Simulation summary

formula  space group  method  formation energy per atom [eV per atom]
EuCoP  P6_3/mmc  DFT-r2SCAN  -0.86
Mg(CN)2  P-43m  DFT-r2SCAN  -0.14
ZnMnSnO4  P4_122  DFT-r2SCAN  -1.80
Sn6Nb5Se16  C2  r²SCAN+rVV10  -0.76